When the recoil ejection of Al from the surface of initially bare Al(110), then modified (added Cl: 4.4 per nm²) (kick along the outward normal to the Al atom, which has 7 Al-Al and 2 Al-Cl bonds to the surface and lies 2.12 Å below the highest atom, 0.90 nm² cell at 0 K, one trajectory after a recoil of 10.26 eV) is calculated with r2SCAN molecular dynamics, the magnetic moment within the Al's atomic spheres (at 6.36 fs) is 0.00 μB, the magnetic moment within the Al's atomic spheres (at 13.4 fs) is 0.00 μB, the magnetic moment within the Al's atomic spheres (at 21.08 fs) is 0.00 μB, the magnetic moment within the Al's atomic spheres (at 34.41 fs) is 0.14 μB, the magnetic moment within the Al's atomic spheres (at 50.57 fs) is 0.00 μB and the magnetic moment within the Al's atomic spheres (at 68.32 fs) is 0.00 μB.